Calculated properties

## K4RhO5 (I4)
r2SCAN shifted to the HSE06 gap results
ordinary index n_o at 589 nm (E ⊥ c): 2.74
refractive index along the c axis at 589 nm: 2.04

## C7H6CuIN4 (C2)
r2SCAN+rVV10 shifted to the HSE06 gap results
refractive index at 589 nm at 47° to the c axis: 1.82
refractive index n_b at 589 nm: 1.98
refractive index at 589 nm in a direction 34° from the a axis: 2.03

## RuSbP (Pmn21)
r2SCAN shifted to the HSE06 gap results
refractive index along the a axis at 589 nm: 4.58
refractive index n_b at 589 nm: 4.91
refractive index along the c axis at 589 nm: 4.54

## LiCuSnS3 (P21/m)
r2SCAN shifted to the HSE06 gap results
refractive index at 589 nm in a direction 26° from the a axis: 2.66
refractive index n_b at 589 nm: 2.85
refractive index at 589 nm at 40° to the c axis: 3.90

## BaNb2O6 (Pbam)
r2SCAN shifted to the HSE06 gap results
refractive index along the a axis at 589 nm: 2.14
refractive index n_b at 589 nm: 2.18
refractive index along the c axis at 589 nm: 2.31

## Sr2Sn(OH)8 (P21/c)
r2SCAN+rVV10 shifted to the HSE06 gap results
refractive index along the c axis at 589 nm: 1.63
refractive index n_b at 589 nm: 1.66
refractive index at 589 nm normal to the bc plane: 1.66

## Ni2P3O10 (P21/m)
r2SCAN+U shifted to the HSE06 gap results
refractive index n_b at 589 nm: 0.94
refractive index at 589 nm in a direction 26° from the a axis: 1.36
refractive index at 589 nm at 18° to the c axis: 1.70

## SrGaS3 (P-1)
r2SCAN shifted to the HSE06 gap results
refractive index at 589 nm in a direction 33° from the a axis: 2.22
n(589 nm) at 47° from the b axis: 2.33
n(589 nm) at 49° from the b axis: 2.46

## YMnInSe3 (Cmcm)
r2SCAN+rVV10 shifted to the HSE06 gap results
refractive index along the a axis at 589 nm: 3.29
refractive index n_b at 589 nm: 3.25
refractive index along the c axis at 589 nm: 3.31

## Rb2Na2ZrTe4 (C222)
r2SCAN+rVV10 shifted to the HSE06 gap results
refractive index along the a axis at 589 nm: 2.38
refractive index n_b at 589 nm: 2.49
refractive index along the c axis at 589 nm: 2.32

## NaHgMnCl5 (C2/c)
r2SCAN+U+rVV10 shifted to the HSE06 gap results
refractive index at 589 nm normal to the bc plane: 1.85
refractive index n_b at 589 nm: 1.87
refractive index along the c axis at 589 nm: 1.90

## Li2PaIrO6 (R-3)
r2SCAN shifted to the HSE06 gap results
ordinary index n_o at 589 nm (E ⊥ c): 2.77
refractive index along the c axis at 589 nm: 2.09

## Rb2SrSn2Te4 (C2/m)
r2SCAN+rVV10 shifted to the HSE06 gap results
refractive index n_b at 589 nm: 3.17
refractive index (589 nm, nearly ⊥ bc plane): 2.94
refractive index at 589 nm at 3° to the c axis: 3.17

## RbSe3S (P-1)
r2SCAN+rVV10 shifted to the HSE06 gap results
refractive index (589 nm, nearly ⊥ bc plane): 2.24
n(589 nm) at 16° from the b axis: 2.52
refractive index at 589 nm at 8° to the c axis: 3.19

## SrN2I2 (C2/m)
r2SCAN shifted to the HSE06 gap with spin–orbit coupling results
refractive index at 589 nm at 5° to the c axis: 1.72
refractive index n_b at 589 nm: 1.75
refractive index (589 nm, nearly ⊥ bc plane): 1.80

## C12H21NO (P21)
r2SCAN+rVV10 shifted to the HSE06 gap results
refractive index at 589 nm at 18° to the c axis: 1.62
refractive index n_b at 589 nm: 1.62
refractive index at 589 nm in a direction 30° from the a axis: 1.68

## Al7Te10 (R32)
r2SCAN+rVV10 shifted to the HSE06 gap results
ordinary index n_o at 589 nm (E ⊥ c): 2.94
refractive index along the c axis at 589 nm: 2.97

## LaSe2F (Pm)
r2SCAN+rVV10 shifted to the HSE06 gap results
refractive index n_b at 589 nm: 2.20
refractive index at 589 nm in a direction 47° from the a axis: 2.48
refractive index at 589 nm at 37° to the c axis: 2.67

## CaCo2F6 (P-31m)
r2SCAN+U shifted to the HSE06 gap results
ordinary index n_o at 589 nm (E ⊥ c): 1.51
refractive index along the c axis at 589 nm: 1.48

## Cs4SnO4 (P21/c)
r2SCAN+rVV10 shifted to the HSE06 gap results
refractive index along the a axis at 589 nm: 1.82
refractive index n_b at 589 nm: 1.82
refractive index at 589 nm normal to the ab plane: 1.84

## K2Ge3Te5 (C2/m)
r2SCAN shifted to the HSE06 gap with spin–orbit coupling results
refractive index at 589 nm at 15° to the c axis: 2.64
refractive index at 589 nm in a direction 47° from the a axis: 3.23
refractive index n_b at 589 nm: 3.40

## Ba4SbAsI2 (P2/m)
r2SCAN+rVV10 shifted to the HSE06 gap results
refractive index n_b at 589 nm: 2.73
refractive index at 589 nm at 8° to the c axis: 2.79
refractive index (589 nm, nearly ⊥ bc plane): 2.82

## MnCr2O4 (Pnma)
r2SCAN+U shifted to the HSE06 gap results
refractive index along the a axis at 589 nm: 2.23
refractive index n_b at 589 nm: 2.29
refractive index along the c axis at 589 nm: 2.26

## Li5SiP3 (Cc)
r2SCAN shifted to the HSE06 gap results
refractive index along the c axis at 589 nm: 2.70
refractive index n_b at 589 nm: 3.01
refractive index at 589 nm normal to the bc plane: 3.14